Simulation summary

We ran a mean-field microkinetic model on RPBE//rev-vdW-DF2 (worse than guessing on published processes) on thermal ALD of Rh on Rh(111) from Rh(hfac)(CO)2, then CH3CH2OH (doses: 10 Pa for 2 s then 100 Pa for 10 s, with 5 s purges, hfac: hexafluoroacetylacetonate) (remark: this model missed its lab check; the model has no sink for the precursor's carbon, so any that stays limits growth; no growth of Rh, with solid C favoured; that may be false, as this functional puts deposition too far uphill) and found that its net growth per cycle (GPC) of Rh at 100 °C is 0.00 atoms/nm² and its net growth per cycle (GPC) of Rh at 400 °C is 0.00 atoms/nm².